cobalt disilicide [Fm-3m, no. 225], complex formed by a vacant Co site and a Ti interstitial, in a hole beside the vacant site by LAK + defect scattering theory (remark: not checked against measurements; probably only metastable against splitting into two defects) -> residual resistivity in the dilute limit 17.0 μΩ cm per at.%